Computed values

a dielectric-dependent hybrid + spin-orbit coupling gives the β-Al₀.₇₅In₀.₅Ga₀.₇₅O₃/β-Al₁.₂₅In₀.₂₅Ga₀.₅O₃ heterojunction on a (2̄01) β-Ga₂O₃ substrate a conduction band lineup (β-Al₁.₂₅In₀.₂₅Ga₀.₅O₃ measured from β-Al₀.₇₅In₀.₅Ga₀.₇₅O₃) of 0.550 eV, a calculated band gap of β-Al₀.₇₅In₀.₅Ga₀.₇₅O₃ of 4.969 eV and a calculated band gap of β-Al₁.₂₅In₀.₂₅Ga₀.₅O₃ of 5.958 eV.
r2SCAN+rVV10 with HSE06 band edges gives the PdTe₂/monolayer HfSe₂ junction (remark: this method failed a lab check: a barrier's change between two contacts, against spectra) a Schottky barrier Φn of 0.275 eV and a Schottky barrier Φp of 0.861 eV.
r2SCAN+rVV10 predicts that monoclinic Hf₂Te (001) deposited on rhombohedral Ag₃AsSe₃ (112̄0) (remark: this method failed a lab check: work of separation) has an ideal work of separation (W_sep) of 0.90 J m⁻².
r²SCAN gives YSi deposited on Si (110), with Sc segregation a γ_int of 0.37 J m⁻².
a dielectric-dependent hybrid + spin-orbit coupling predicts that the PbSnO₃/BaZr₀.₅Hf₀.₅O₃ heterojunction on a (001) BaZr₀.₅Hf₀.₅O₃ substrate has a valence band lineup (PbSnO₃ measured from BaZr₀.₅Hf₀.₅O₃) of 0.710 eV, a calculated band gap of PbSnO₃ of 2.809 eV and a calculated band gap of BaZr₀.₅Hf₀.₅O₃ of 5.394 eV.
r²SCAN gives P_Si at the HfSi₂(010)/Si(001) interface (sheet concentration of 0.42×10¹⁴ atoms/cm²) (remark: the contact is strongly strained; an idealized interface; this method failed its lab check) a ΔE_seg (bulk Si → interface) of -0.77 eV and a ΔE_seg (HfSi₂ bulk → interface) of -0.22 eV.
r2SCAN+rVV10 predicts that V (110)/niobium monoxide-type NbO (110) has a separation work of 4.13 J m⁻², a W_adh (upper limit 2 × metal surface energy) of 4.13 J m⁻², a Young–Dupré contact angle of 66 degrees and a vertical distance across the interface of 1.51 Å.
r²SCAN gives Hf₂Ga₃ deposited on Ge (100) a γ_int of 0.90 J m⁻².
a dielectric-dependent hybrid + spin-orbit coupling predicts that PbHf0.75Sn0.25O3/PbHfO3 on PbHf0.75Sn0.25O3(001) has a valence band lineup (PbHf₀.₇₅Sn₀.₂₅O₃ measured from PbHfO₃) of -0.095 eV, a calculated band gap of PbHf₀.₇₅Sn₀.₂₅O₃ of 3.569 eV and a calculated band gap of PbHfO₃ of 3.563 eV.
r2SCAN with HSE06 band edges predicts that Cu deposited on AlGaN₂ (0001) (remark: this method failed its lab check) has a Schottky barrier Φn of 1.26 eV and a Schottky barrier Φp of 2.92 eV.
r2SCAN with hybrid band edges gives amorphous Ti₀.₈B₀.₂O₁.₉/GaN (remark: a learned potential made the glass; this method failed a lab check: barrier for electrons) a conduction band lineup (Ti₀.₈B₀.₂O₁.₉ measured from GaN) of 0.844 eV.
r2SCAN with HSE06 band edges gives ScRu deposited on In₂AsP (001) (remark: this method failed its lab check) a Schottky barrier Φn of -0.24 eV and a Schottky barrier Φp of 0.99 eV.